Calculated properties

TaWB2 [Pm]; AM05 (remark: doubtful: it includes the strain energy of another functional's geometry); alloy formation enthalpy from the Cmcm parent compounds WB and TaB -18.65 meV atom⁻¹